Computed values

- tetragonal V₅RuGa₂ intermetallic (space group P4̄m2): HISS mean density of states in a window of roughly ±0.4 eV centred on E_F 0.625 states/eV per atom
- orthorhombic niobium molybdenum selenide (NbMoSe₄) (space group Pmma): BEEF-vdW mean density of states in a window of roughly ±0.4 eV centred on E_F 0.594 states/eV per atom
- L12 TiPt₃ (space group Pm3̄m), Al substituting for Pt, 1 in every 24 substituted: PBEsol mean density of states in a window of roughly ±0.4 eV centred on E_F 0.898 states/eV per atom
- A15 V₃Ir: r2SCAN mean density of states in a window of roughly ±0.4 eV centred on E_F 0.735 states/eV per atom